HSE06 run on Sn₂Ge₂S₃Te (space group Pm, #6) finished: theoretical band gap = 0.63 eV
QSGW run on BeZn₃S₃Te (space group P3m1, #156) finished: theoretical smallest direct gap = 2.082 eV
PBEsol run on Mg₄Pt₃AuGa₂ (space group C2, #5) finished: volume = 17.6 Å³ per atom
LDA run on Ga₃AlP₂Sb₂ (space group P3m1, #156), constrained to the Ga₃AlAs₂Sb₂ lattice finished: density of states within about 0.2 eV of the Fermi level = 0.050 states/eV per atom